Calculated properties

When rhombohedral AsI3 (space group R-3, No. 148) is calculated with r2SCAN+rVV10, the magnetic moment is 0.00 μB/atom. When monoclinic TaSe2 (space group C2/m, No. 12) is calculated with r2SCAN+rVV10, the magnetic moment is 0.00 μB/atom.